| formula | symmetry | functional | mean interband ε″ (800–2500 nm) |
|---|---|---|---|
| tetragonal GaCu4Y2Ge3 | P-4m2 | DFT-r2SCAN | 26 |
| monoclinic Al2CuPd8 | C2/m | DFT-r2SCAN | 39 |